Σ11 (113)[1-10] symmetric tilt grain boundary in diamond-cubic Si
functional: r2SCAN
remark: from thin grains and few k-points, so it can be tenths of an eV off
calculated energy gap Eg: 1.00 eV

rutile TiO2 with 1 Al for Ti and 1 Ta for Ti in 8 formula units, lowest arrangement found, (110) film at +2% biaxial strain, space group P1
functional: DD-PBE0 on r²SCAN+rVV10 geometries
remark: not checked against measurements; for one orientation of the dopants
calculated VBM–CBM gap: 3.32 eV

gaseous InF3(CO), name: carbonyltrifluoroindium
functional: ωB97M-V//ωB97X-D3(BJ)
remark: not checked against measurements; the ion is at best metastable
adiabatic EA: 1.95 eV
VDE (anion): 3.15 eV

N2H4 adsorbate on a clean RuAl(110) substrate, intact molecule, surface coverage 1.00 nm^-2
functional: vdW-DF2
remark: the same calculation in r2SCAN+rVV10 missed its lab check
adsorption energy (negative if bound): -0.92 eV